Calculations on monoclinic CaMn2I6 in C2/m with r²SCAN+rVV10 yield a net spin moment of the cell of 30 μB and a largest spin moment on one atom of 4.647 μB.
With PBEsol, we obtain for N-site C in tetragonal H6AsNO4 in I-42d (site fraction 1/4) a net spin moment of the cell of 1 μB.
Calculations on Ni substituting for Al in beta-Al2TiO5 in Cmcm (8.33% Ni) with r²SCAN+rVV10 (remark: doubtful: the run may have ended in a false, metastable or unconverged electronic or spin state) yield a net spin moment of the cell of 3 μB and a largest spin moment on one atom of 2.006 μB.
With r²SCAN+D4, we obtain for a neutral vacant Be site (site 1 of 3) in rhombohedral Be3CdZn3S7 in R3m (42-atom simulation cell) (remark: doubtful: the moment doesn't fit the electron count, so bands are partly filled on this k-mesh) a net spin moment of the cell of 1.749 μB and a largest spin moment on one atom of 0.246 μB.
Calculations on a neutral vacant Bi site (site 4 of 4) in monoclinic GeBi4S7 in Cm (36-atom simulation cell) with r2SCAN yield a net spin moment of the cell of 1 μB and a largest spin moment on one atom of 0.196 μB.
With WC, we obtain for Br-site Te (1-fold site) in orthorhombic MgInBr3 in Pnma (Te doping level: 8.33%) (remark: doubtful) a net spin moment of the cell of 0.401 μB and a largest spin moment on one atom of 0.245 μB.
Calculations on Cd-site Mn (site 3 of 3) in rhombohedral Mg2Cd3S4Se in R3m (Mn doping level: 8.33%) with r2SCAN yield a net spin moment of the cell of 5 μB and a largest spin moment on one atom of 4.385 μB.
With r2SCAN, we obtain for a neutral vacant Cd site in monoclinic CdSnSiO5 in C2/c (48-atom simulation cell) a net spin moment of the cell of 2 μB and a largest spin moment on one atom of 0.823 μB.
Calculations on Si-site Ir (site 2 of 2) in kyanite (Al2SiO5) (site fraction 1/4) with MS-B86bl yield a net spin moment of the cell of 1 μB and a largest spin moment on one atom of 0.644 μB.
With LDA, we obtain for Sb-site vanadium (3-fold site) in stibnite Sb2S3 (V doping level: 6.25%) a net spin moment of the cell of 2 μB and a largest spin moment on one atom of 1.985 μB.
With r²SCAN+D3(BJ), we obtain for S-site Si (4-fold site) in orthorhombic Bi2OS2 in Cmme (site fraction 1/12) (remark: doubtful: the moment doesn't fit the electron count, so bands are partly filled on this k-mesh) a net spin moment of the cell of 1.375 μB and a largest spin moment on one atom of 0.510 μB.
Calculations on Sn substituting for Ga in CuCd2GaS4 in Cm (1 in 4) with PBEsol (remark: doubtful: the moment doesn't fit the electron count, so bands are partly filled on this k-mesh) yield a net spin moment of the cell of 0.630 μB and a largest spin moment on one atom of 0.102 μB.